r2SCAN predicts that NbAu$_{2}$/3C-SiC (110) has an energy per unit interface area of 2.29 J/m2.